Computed values

| compound | symmetry | system | functional | remark | electron affinity [eV] |
|---|---|---|---|---|---|
| In3GaSe4 | Pm, monoclinic | isolated sheet, 1 ML | PBE+D3(BJ) | doubtful | 4.4 |